Calculated properties

crystal  symmetry  system  theory  S-wave velocity of the polycrystalline material [km/s]  elastic-constant Debye temperature T$_{D}$ [K]
CuNi$_{6}$Pt  P4/mmm, #123  -  PBEsol  2.938  438.2
PbSnS3  Cmcm  -  PBEsol  2.033  238.3
CoMn$_{2}$Pd$_{9}$  I4/mmm, #139  ordered I4/mmm structure with 67% unlike-atom pairs  SevenNet-0 (machine-learned potential)  1.975  267.7
HgMg$_{3}$S$_{3}$Se  Amm2, #38  in the unit cell of Cd$_{3}$HgS$_{3}$Se  PBEsol  2.235  252.3